DFT results

Calculations on a neutral interstitial He atom (He_i) in triclinic PdAg2GaF6 [P-1] (30-atom cell) with hybrid DFT (HSE06) (remark: doubtful: the average over energy may be far from the value at the Fermi level itself, and can even change the other way) yield a DOS near E_F (about ±0.4 eV) of 0.238 states/eV per atom.
With DFT (r2SCAN), we obtain for Ni substituting for Fe (next to 8 Co and 6 Fe) in Fe6Co5Pt [P-3m1] (1 in 18) an a-axis lattice constant of 4.067 angstrom, a cell length c of 9.975 angstrom, an average of the 14 shortest interatomic distances from the doping site of 2.639 angstrom and a relative change in mean atomic volume of -0.352 %.